Formula, System, Functional, Remark, Arrhenius activation energy of desorption of the gaseous product (250 °C) [eV], Log10 of the rate constant of desorption of the gaseous product in s⁻¹ (250 °C)
amorphous SiO2 with 4.1 OH per 100 Å² of surface, "reaction [C2H2N3]* + Hf(NMe2)4 → NMe2* + [C2H2N3]Hf(NMe2)3 (Hf(NMe2)4 = tetrakis(dimethylamido)hafnium) at a full inhibitor layer of 1,2,4-triazole (bound by triazole + OH* → C2H2N3* + H2O; 3.4 per nm²), at a gas pressure of 10 Pa, in a 1.45 nm² simulation cell", transition-state theory on ωB97M-V//r2SCAN+rVV10, not checked against measurements; one patch of a glass that a learned potential made; the slab has a lower form; with estimated vibrations, 1.05, 10.2
OH-terminated a-Al2O3 (7.2 groups/nm²) following O–H* + Ru(tmm)(CO)3(g) → O–Ru(CO)3(tmm·H)*, "reaction Ru(CO)3(tmm·H)* + H2 → Ru(CO)2(tmm·H)(H2)* + CO, at a gas pressure of 10 Pa, in a 1.11 nm² simulation cell", transition-state theory on optB88-vdW//r2SCAN+rVV10, not checked against measurements; one patch of a glass that a learned potential made; the precursor's own reaction is doubtful; the slab has a lower form; with estimated vibrations, 0.24, 11.1
amorphous TiO2 with 4.1 OH per 100 Å² of surface, "reaction O-H* + MoOCl4 → O-MoOCl3* + HCl, at a gas pressure of 10 Pa, in a 1.46 nm² simulation cell", transition-state theory on ωB97M-V//r2SCAN+rVV10, not checked against measurements; one patch of a glass that a learned potential made; with estimated vibrations, 0.33, 12.8
amorphous Si3N4 with 4.3×10¹⁴ cm⁻² NH2 and 4.3×10¹⁴ cm⁻² NH, "reaction Ru(tmm)(CO)3 → Ru(tmm)(CO)2* + CO (Ru(tmm)(CO)3 = tricarbonyl(trimethylenemethane)ruthenium) at a full inhibitor layer of hexafluoroacetylacetone (enol) (bound by Hhfac + NH2* → C5HO2F6* + NH3; 1.7 per nm²), less one molecule per cell,, at a gas pressure of 10 Pa, in a 1.16 nm² simulation cell", transition-state theory on ωB97M-V//r2SCAN+rVV10, not checked against measurements; its edge-sharing tetrahedra may be unusually reactive; one patch of a glass that a learned potential made; the slab has a lower form; with estimated vibrations, 0.16, 12.7
bare copper(111), "reaction [C6H6N]* + Hf(MeCp)2Me(OMe) → Me* + [C6H6N]Hf(MeCp)2(OMe) (Hf(MeCp)2Me(OMe) = methoxo(methyl)bis(methylcyclopentadienyl)hafnium) at a full inhibitor layer of aniline (bound by aniline → C6H6N* + ½ H2; 5.4 per nm²), less one molecule per cell,, at a gas pressure of 10 Pa, in a 1.48 nm² simulation cell", transition-state theory on optB88-vdW//r2SCAN+rVV10, "not checked against measurements; a surface atom is drawn up, over an unknown barrier; the separated products may be too high; with estimated vibrations", 1.17, 8.4
amorphous HfO2 with 6.7 OH per 100 Å² of surface, "reaction O-H* + WCl5 → O-WCl4* + HCl, at a gas pressure of 10 Pa, in a 1.19 nm² simulation cell", transition-state theory on optB88-vdW//r2SCAN+rVV10, not checked against measurements; one patch of a glass that a learned potential made; other bonds change too; with estimated vibrations, 0.44, 12.6
"amorphous WO3 surface bearing 4.1 OH groups per square nanometer, a model of the native oxide on W metal", "reaction O-H* + Ru(EtCp)2 → O-Ru(EtCp)* + EtCpH (Ru(EtCp)2 = bis(ethylcyclopentadienyl)ruthenium) at a full inhibitor layer of butylphosphonic acid (bound by BuPO3H2 + OH* → PC4H10O3* + H2O; 1.4 per nm²), less one molecule per cell,, at a gas pressure of 10 Pa, in a 1.46 nm² simulation cell", transition-state theory on HSE06-D3(BJ)//r2SCAN+rVV10, not checked against measurements; one patch of a glass that a learned potential made; the separated products may be too high; with estimated vibrations, 0.73, 12.6
TiN(111) + 1 ML O (next-layer N sites) + 1/3 ML H (on O), "reaction Mo(cht)(CO)3 → Mo(cht)(CO)2* + CO (Mo(cht)(CO)3 = tricarbonyl(cycloheptatriene)molybdenum), at a gas pressure of 10 Pa, in a 0.93 nm² simulation cell", transition-state theory on rev-vdW-DF2//r2SCAN+rVV10, not checked against measurements, 0.19, 12.7